crystal; case; functional; remark; result
non-crystalline Ga₂O₃; Ga atom (bonded to 4 O at 1.83 to 1.91 Å) (the higher in coupling of 2 such), quenched structure 6, no defects; r²SCAN; "such values missed their lab check; a learned potential made the glass"; "⁷¹Ga NMR quadrupolar coupling parameter C_Q 27.4 MHz; quadrupolar asymmetry 0.35"
amorphous gallium-zinc oxide (2:1 Ga:Zn); "Ga atom (bonded to 4 O; 3.90 Å from the defect) at an O vacancy with one H 2.2 Å away (charge -1; as H on metal; the missing O was bonded to 2 Ga and 1 Zn; the metals nearest to the vacant site are Ga at 1.2 Å, Zn at 1.9 Å, Ga at 2.4 Å, Ga at 2.7 Å and Zn at 3.1 Å)"; r²SCAN; "such values missed their lab check; a learned potential made the glass; metals trap two of the electrons"; "⁷¹Ga NMR quadrupolar coupling parameter C_Q 26.7 MHz; quadrupolar asymmetry 0.44"
amorphous In-Ga-Zn-O (In:Ga:Zn = 1:4:1); "Ga atom (bonded to 4 O; 3.91 Å from the defect) at interstitial H (charge +1; as a hydroxyl; nearest metals Ga at 2.5 Å, Ga at 2.6 Å, Ga at 2.6 Å, Ga at 3.1 Å and Ga at 3.2 Å)"; HSE06 on r²SCAN geometries; "such values missed their lab check; a learned potential made the glass; the sign means little, as η is near 1"; ⁷¹Ga NMR quadrupolar coupling parameter C_Q 17.3 MHz
amorphous Ga-Zn oxide (Ga:Zn = 1:2); "Ga atom (bonded to 4 O; 3.87 Å from the defect) at an O vacancy (charge +2; the missing O was bonded to 1 Ga and 2 Zn; nearest metals Zn at 1.9 Å, Ga at 2.2 Å, Zn at 2.6 Å, Ga at 3.2 Å and Ga at 3.9 Å)"; r²SCAN; "such values missed their lab check; a learned potential made the glass; includes a lasting rearrangement of the glass; the sign means little, as η is near 1"; "⁷¹Ga NMR quadrupolar coupling parameter C_Q 18.0 MHz; quadrupolar asymmetry 0.93"
amorphous In-Ga oxide (In:Ga = 1:2); "Ga atom (bonded to 4 O; 2.77 Å from the defect) at interstitial H (charge -1; as H on metal; nearest metals Ga at 1.5 Å, Ga at 2.8 Å, Ga at 3.0 Å, Ga at 3.3 Å and In at 3.4 Å)"; HSE06 on r²SCAN geometries; "such values missed their lab check; a learned potential made the glass; usually not the lowest form at this charge"; ⁷¹Ga NMR quadrupolar coupling parameter C_Q 20.9 MHz
amorphous gallium-zinc oxide (1:1 Ga:Zn); "Ga atom (bonded to 4 O; 2.29 Å from the defect) at interstitial H (charge -1; as a hydroxyl; nearest metals Ga at 2.3 Å, Zn at 2.4 Å, Zn at 2.6 Å, Zn at 2.7 Å and Zn at 2.9 Å)"; r²SCAN; "such values missed their lab check; a learned potential made the glass; metals trap two of the electrons"; "⁷¹Ga NMR quadrupolar coupling parameter C_Q -18.5 MHz; quadrupolar asymmetry 0.64"
amorphous In-Ga-Zn-O (In:Ga:Zn = 2:3:1); "Ga atom (bonded to 5 O; 3.67 Å from the defect) at interstitial H (charge -1; as H on metal; nearest metals In at 1.7 Å, In at 3.0 Å, Ga at 3.1 Å, Ga at 3.3 Å and Ga at 3.6 Å)"; r²SCAN; "such values missed their lab check; a learned potential made the glass; usually not the lowest form at this charge; the sign means little, as η is near 1"; "⁷¹Ga NMR quadrupolar coupling parameter C_Q 10.5 MHz; quadrupolar asymmetry 0.95"
amorphous indium-gallium oxide (2:1 In:Ga); "Ga atom (bonded to 5 O; 3.63 Å from the defect) at an O vacancy holding one H (charge -1; as H on metal; the missing O was bonded to 2 In and 1 Ga; nearest metals Ga at 1.6 Å, In at 1.9 Å, In at 2.4 Å, In at 3.1 Å and Ga at 3.1 Å)"; HSE06 on r²SCAN geometries; "such values missed their lab check; a learned potential made the glass; metals trap two of the electrons, and in HSE06 such forms are almost never as stable as charge +1; the sign means little, as η is near 1"; ⁷¹Ga NMR quadrupolar coupling parameter C_Q 22.1 MHz
amorphous gallium-zinc oxide (5:1 Ga:Zn); "Ga atom (bonded to 4 O; 3.68 Å from the defect) at an O vacancy (charge 0; the missing O was bonded to 3 Ga; nearest metals Ga at 1.5 Å, Ga at 1.7 Å, Ga at 2.4 Å, Ga at 3.1 Å and Ga at 3.4 Å)"; HSE06 on r²SCAN geometries; "such values missed their lab check; a learned potential made the glass"; ⁷¹Ga NMR quadrupolar coupling parameter C_Q -21.0 MHz
amorphous indium-gallium oxide (1:1 In:Ga); "Ga atom (bonded to 5 O; to 4 O without the defect; 3.84 Å from the defect) at an O vacancy (charge +2; the missing O was bonded to 4 In; nearest metals In at 2.1 Å, In at 2.2 Å, In at 2.2 Å, In at 2.2 Å and Ga at 3.4 Å)"; r²SCAN; "such values missed their lab check; a learned potential made the glass"; "⁷¹Ga NMR quadrupolar coupling parameter C_Q 15.3 MHz; quadrupolar asymmetry 0.86"
amorphous In-Ga-Zn oxide (In:Ga:Zn = 2:1:2); "Ga atom (bonded to 4 O; 3.29 Å from the defect) at an O vacancy (charge +2; the missing O was bonded to 1 In, 1 Ga and 1 Zn; nearest metals Ga at 1.9 Å, Zn at 2.0 Å, In at 2.6 Å, Ga at 3.3 Å and Ga at 3.3 Å)"; LAK on r²SCAN geometries; "such values missed their lab check; a learned potential made the glass; includes a lasting rearrangement of the glass"; ⁷¹Ga NMR quadrupolar coupling parameter C_Q 17.1 MHz
amorphous In-Ga-Zn-O (In:Ga:Zn = 2:1:1); "Ga atom (with a share of the trapped electrons; neighbours O at 1.86, 1.91 and 1.91 Å; nearest metal Ga at 2.41 Å; 1.0 Å from the defect) at an O vacancy with one H 2.2 Å away (charge -1; as H on metal; the missing O was bonded to 1 In and 2 Ga; the metals nearest to the vacant site are Ga at 1.0 Å, Ga at 1.8 Å, In at 2.7 Å, In at 3.0 Å and Zn at 3.4 Å)"; HSE06 on r²SCAN geometries; "such values missed their lab check; a learned potential made the glass; metals trap two of the electrons, and in HSE06 such forms are almost never as stable as charge +1; the sign means little, as η is near 1"; "⁷¹Ga NMR quadrupolar coupling parameter C_Q -27.8 MHz; quadrupolar asymmetry 0.99"
amorphous gallium-zinc oxide (1:5 Ga:Zn); Ga atom (bonded to 4 O at 1.81 to 1.89 Å), quenched structure 6, no defects; HSE06 on r²SCAN geometries; "such values missed their lab check; a learned potential made the glass; the sign means little, as η is near 1"; ⁷¹Ga NMR quadrupolar coupling parameter C_Q -12.5 MHz
amorphous InGaZnO₄ generated with a cooling rate of 270 K/ps; "Ga atom (with a share of the trapped electrons; neighbours O at 1.85 and 1.87 Å; H at 1.68 Å; nearest metal In at 2.62 Å; 1.59 Å from the defect) at an O vacancy with one H 2.7 Å away (charge -1; as H on metal; the missing O was bonded to 1 In, 1 Ga and 1 Zn; the metals nearest to the vacant site are In at 1.3 Å, Ga at 1.6 Å, Zn at 2.7 Å, In at 3.1 Å and Ga at 3.4 Å)"; r²SCAN; "such values missed their lab check; a learned potential made the glass; metals trap two of the electrons, and in HSE06 such forms are almost never as stable as charge +1"; "⁷¹Ga NMR quadrupolar coupling parameter C_Q 16.6 MHz; quadrupolar asymmetry 0.87"
amorphous In-Ga-Zn-O (In:Ga:Zn = 1:2:1); Ga atom (bonded to 5 O at 1.86 to 2.11 Å), quenched structure 7, no defects; r²SCAN; "such values missed their lab check; a learned potential made the glass"; "⁷¹Ga NMR quadrupolar coupling parameter C_Q -20.9 MHz; quadrupolar asymmetry 0.25"
amorphous indium-gallium oxide (1:5 In:Ga); "Ga atom (neighbours O at 1.86, 1.89 and 1.92 Å; H at 1.56 Å; nearest metal In at 3.12 Å; 1.56 Å from the defect) at an O vacancy holding one H (charge +1; as H on metal; the missing O was bonded to 1 In and 2 Ga; nearest metals Ga at 1.8 Å, In at 2.3 Å, Ga at 3.0 Å, Ga at 3.6 Å and Ga at 3.7 Å)"; r²SCAN; "such values missed their lab check; a learned potential made the glass; includes a lasting rearrangement of the glass"; "⁷¹Ga NMR quadrupolar coupling parameter C_Q -25.5 MHz; quadrupolar asymmetry 0.78"
amorphous In-Ga-Zn oxide (In:Ga:Zn = 1:3:2); "Ga atom (bonded to 4 O; 3.58 Å from the defect) at an O vacancy (charge +2; the missing O was bonded to 2 Ga; nearest metals Ga at 1.6 Å, Ga at 2.7 Å, Zn at 2.8 Å, Ga at 3.1 Å and In at 3.5 Å)"; r²SCAN; "such values missed their lab check; a learned potential made the glass; includes a lasting rearrangement of the glass"; "⁷¹Ga NMR quadrupolar coupling parameter C_Q 24.3 MHz; quadrupolar asymmetry 0.13"
amorphous In-Ga-Zn-O (In:Ga:Zn = 10:1:1); "Ga atom (bonded to 4 O; to 5 O without the defect; 3.19 Å from the defect) at interstitial H (charge -1; as a hydroxyl; nearest metals In at 2.4 Å, In at 2.5 Å, In at 2.7 Å, In at 2.9 Å and Ga at 3.2 Å)"; LAK on r²SCAN geometries; "such values missed their lab check; a learned potential made the glass; it may ionize in a larger cell; metals trap two of the electrons, and in HSE06 such forms are almost never as stable as charge +1; includes a lasting rearrangement of the glass"; ⁷¹Ga NMR quadrupolar coupling parameter C_Q 29.3 MHz